Calculated properties

compound & symmetry & case & method & remark & result & experimental value \\
\hline
15R-carborundum & R3m, rhombohedral & N$_\text{C}$ (site 2 of 5), 1 in 20 & MACE-MPA-0 (machine-learned potential) & - & substitution energy E$_{sub}$ -1.04 eV & - \\
zirconium orthogermanate (ZrGeO$_4$) & I-4m2, tetragonal & (100) surface plane, 3.9 Å film & HSE06@PBE & - & ionization potential (IP) 8.99 eV & - \\
Zn2SSe & P-4m2 & Al substituting for Zn (next to 4 S), 1 in 16 & PBE & - & substitution energy E$_{sub}$ 0.81 eV & - \\
Sc$_9$Al$_6$C$_2$N$_{13}$ & Cm, monoclinic & far pair & PBEsol & - & minimum C–C separation 4.356 angstrom & - \\
TiTaRu$_4$Al$_2$ & P4/mmm, tetragonal & - & SCAN & doubtful & electronic density of states near the Fermi level (within about 0.4 eV) 0.443 states/eV per atom & - \\
ε-indium sulphide(0001) surface & - & 8.8 Å film & PBE0@PBE & - & theoretical energy gap 3.40 eV & bulk In2S3 (β, I41/amd): band gap 2.0 eV \\
BaMn2As2 & I4/mmm & (101) surface, 7.5 Å film & PET-OMat-S (machine-learned potential) & not the ground state & surface energy σ 0.79 J m-2 & - \\
Pt$_2$SSe$_2$Te & P3m1, trigonal & Cl$_\text{Te}$, 25% Cl & r2SCAN & - & electronic density of states near the Fermi level (within about 0.4 eV) 0.257 states/eV per atom & - \\
yttrium platinum bismuth (YPtBi) & F-43m, cubic & (110) surface plane, 9.5 Å film & PBEsol & doubtful: the k-points may have missed a band edge, or a crossing of bands & ionization potential (IP) 3.67 eV & - \\
Sn$_2$CGe & Pmn2$_1$, orthorhombic & N$_\text{C}$, 1 in 8 & PBE & doubtful: it includes the strain energy of another functional's geometry & substitution energy E$_{sub}$ -0.62 eV & - \\
CaCu$_2$SnSe$_4$ & I-4, tetragonal & Zn$_\text{Cu}$ (site 1 of 2), 1 in 8 & PBEsol & - & substitution energy E$_{sub}$ -0.41 eV & - \\
CrAlO$_2$Cl$_2$ & Pmm2, orthorhombic & N$_\text{O}$ (site 2 of 2), 25% N & PBE+D3(BJ) & - & cell parameter a 3.158 angstrom; b 3.819 angstrom; c lattice constant 7.753 angstrom; mean dopant-site bond length (CN = 4) 1.936 angstrom; lattice volume change on a per-atom basis 0.206 % & - \\
ScPdZnAl(110) surface & F-43m, cubic & 6.8 Å film & PBEsol & - & electronic density of states near the Fermi level (within about 0.2 eV) 0.641 states/eV per atom & - \\
Y$_2$Re$_4$SiGeC$_2$ & Amm2, orthorhombic & - & MACE-MPA-0 (machine-learned potential) & - & incompressibility 176 GPa & - \\
TaNb$_2$AlCN$_3$ & Pmm2, orthorhombic & - & PBE & - & formation energy -0.80 eV atom⁻¹ & - \\
TiNbO$_4$ & P-42$_1$m, tetragonal & - & PBE & - & net magnetization 0.09 μB per atom & - \\